First-principles data

PBEsol predicts that Cs2MgCdBr6 (space group P-3m1) has a bulk elastic modulus of 14 GPa.
LDA gives NbMoS4 (space group Pmn21) a DOS near EF (about ±0.4 eV) of 0.608 states/eV per atom.
BLYP predicts that VMg2Br6 (space group P-31m) has a largest single-site spin moment (m_max) of 2.689 μB.
WC predicts that a neutral Se monovacancy (site 2 of 3) in Al2Se3 (space group Cc) (30-atom host supercell, Al-rich regime) (remark: doubtful: it includes the strain energy of another functional's geometry) has a formation energy of 1.93 eV.
PBE predicts that ZrNiP2 (space group P4/nmm) has a mean atomic volume of 14.6 Å^3/atom.
PBE gives the (100) surface of ordered Mg0.5Zn0.5F2 (space group Cmmm) (16.8 Å thick) an average nearest-neighbor distance of 2.006 Å, a height difference between the highest and lowest nuclei in the film of 16.02 Å and a minimum nearest-neighbour distance of 1.916 Å.
HSE06@PBE gives a two-dimensional (2D) nanosheet of Sb3Ga3Se6TeS2 a calculated band gap Eg of 0.79 eV.
PBE gives a neutral Ge-on-Si antisite (4-fold site) in Si2CGe (space group P6_3mc) (32 atoms/cell) a DOS near EF (about ±0.4 eV) of 0.197 states/eV per atom.
r2SCAN+D3(BJ) predicts that Bi at the Hf position in Zr2HfS6 (space group P-3m1) (substitution level 1/4) (remark: doubtful) has a net spin magnetic moment per cell of 0.126 μB and a largest single-site spin moment (m_max) of 0.012 μB.
In experiments on bulk LiCl (NaCl structure, Fm-3m), the band gap is 9.3 eV. HSE06+D3(BJ) gives the (110) surface of rocksalt LiCl (10.7 Å thick) a calculated band gap Eg of 6.39 eV.
PBE predicts that GaInS3 (space group R32) has a Hill-averaged shear modulus GH of 25.55 GPa, a Young's modulus (Voigt–Reuss–Hill average) of 69.20 GPa, a C11 of 126.6 GPa, a C12 of 72.61 GPa and a C13 of 48.36 GPa.
PBE+D3(BJ) predicts that a two-dimensional (2D) nanosheet of ordered In0.5Ga0.5S (space group R3m) (layer count 2) has a calculated band gap Eg of 1.42 eV.